DFT results

r2SCAN ΔSCF on r2SCAN+rVV10 geometries predicts that a surface Ru atom (bonded to H, 6 Al and 4 Ru; 0.1 Å above the adsorbate-free surface's top heavy atom; one of 2 alike) beside adsorbed atomic H on bare RuAl(110) (coverage 1.00 per nm²) (remark: its lab check passed, but had no case like this) has a binding energy offset of the ruthenium 3d5/2 photoemission peak from the substrate's own peak of -0.04 eV, a Ru 3d5/2 CLS in the initial-state approximation, relative to the substrate peak of 0.07 eV and a Ru 3d5/2 final-state shift vs. the substrate line of -0.11 eV.